Simulation summary

CHGNet 0.3.0 (machine-learned potential) predicts that AgCrSe2 (R3m) has a minimum optical phonon frequency ω_min at the Γ point (imaginary modes negative) of -27.27 cm^-1. DFT (PBEsol) predicts that tetragonal NaSr2SiI (P4mm) has a minimum optical phonon frequency ω_min at the Γ point (imaginary modes negative) of 42.07 cm^-1.